DFT results

Q: What does one-shot HSE06 on r2SCAN+rVV10 orbitals and geometries give for a freestanding (001)-oriented monoclinic Hf0.5Zr0.5O2 (P21/c) thin film with a thickness of 4 cation layers (alternately stacked Hf and Zr planes, 2 F replacing one O at a coverage of 2 substitution(s) per 27 Å² cell on each face) (remark: not checked against measurements; the k-mesh can miss a band edge)?
A: The electron affinity Eea of the termination with the higher vacuum energy, using the bulk conduction band edge is 4.71 eV and the Eea relative to the bulk conduction-band edge (face with the lower vacuum energy) is 4.66 eV.

Task: estimate the one-shot HSE06 on r2SCAN+rVV10 orbitals and geometries result for a free-standing (0001) film of 8 cation layers cut from α (corundum, R-3c) Al2O3 (indexed on a 4.8 × 4.8 × 13.0 Å cell, at +2% biaxial strain, bare) (remark: not checked against measurements; the k-mesh can miss a band edge).
Answer: electron affinity measured from the bulk EC to the mean of the two surface vacuum levels 0.27 eV

Task: estimate the one-shot HSE06 on r2SCAN+rVV10 orbitals and geometries result for a freestanding (111)-oriented ZrO2 thin film 10 cation layers thick, cut from the ferroelectric orthorhombic Pca2_1 phase (polar c axis, OH⁻ groups added to the positive face and H⁺ ions to the negative face, 1 of each per 46 Å² surface cell) (remark: not checked against measurements; sensitive to the arrangement of H; the k-mesh can miss a band edge).
Answer: electron affinity from the bulk CBM at the positive polar surface 2.10 eV and electron affinity χ of the negatively poled surface, referenced to the bulk conduction band minimum 1.48 eV

Q: What does r2SCAN+rVV10 give for c-CeO2(111) (fluorite, Fm-3m, free-standing slab, 2 cation layers) (uncovered surfaces) (remark: not checked against measurements; the k-mesh can miss a band edge)?
A: The electron affinity measured from the bulk EC to the mean of the two surface vacuum levels is 4.47 eV.

Q: What does r2SCAN+rVV10 give for a freestanding (110)-oriented HfO2 thin film 10 cation layers thick, cut from the ferroelectric orthorhombic Pca2_1 phase (polar axis ∥ c, adsorbate-free) (remark: not checked against measurements; the k-mesh can miss a band edge)?
A: The electron affinity measured from the bulk EC to the mean of the two surface vacuum levels is 1.24 eV.

Task: estimate the one-shot HSE06 on r2SCAN+rVV10 orbitals and geometries result for a free-standing rock-salt (Fm-3m) MgO(110) slab with 10 cation layers (2×2 slab, coverage of 5 H2O per 50 Å² on each face) (remark: not checked against measurements; some molecules are loosely bound and turn easily; sensitive to the arrangement of H; the k-mesh can miss a band edge).
Answer: electron affinity measured from the bulk EC to the mean of the two surface vacuum levels 0.89 eV

Q: What does r2SCAN+rVV10 give for a free-standing (110) film of 8 cation layers cut from zinc blende (F-43m) GaN (clean slab, indexed to a 4.5 × 4.5 × 4.5 Å bulk cell) (remark: not checked against measurements; the k-mesh can miss a band edge)?
A: The electron affinity measured from the bulk EC to the mean of the two surface vacuum levels is 4.06 eV.

Q: What does r2SCAN+rVV10 give for a free-standing (10-10) film of 8 cation layers cut from wurtzite (P63mc) AlN (bare) (remark: not checked against measurements; the k-mesh can miss a band edge)?
A: The electron affinity measured from the bulk EC to the mean of the two surface vacuum levels is 1.33 eV.

Q: What does one-shot HSE06 on r2SCAN+rVV10 orbitals and geometries give for a free-standing α-Ga2O3(01-12) slab (corundum, R-3c) with 6 cation layers (clean slab, indexed to a 5.0 × 5.0 × 13.4 Å bulk cell) (remark: not checked against measurements; the k-mesh can miss a band edge)?
A: The electron affinity measured from the bulk EC to the mean of the two surface vacuum levels is 3.45 eV.

Q: What does r2SCAN+rVV10 give for a free-standing (112) film of 6 cation layers cut from anatase (I41/amd) TiO2 (with 1 HCl taken up on each face per 29 Å² cell) (remark: not checked against measurements; sensitive to the arrangement of H; the k-mesh can miss a band edge)?
A: The electron affinity measured from the bulk EC to the mean of the two surface vacuum levels is 6.17 eV.